Computed values

| Crystal | System | Theory | Remark | Only stable charge [e] |
|---|---|---|---|---|
| diamond cubic Si | point defect Liᵢ | HSE | shallow levels aren't counted | 1 |
| ZB GaAs | Te_As-B_Ga | HSE | shallow levels aren't counted | 1 |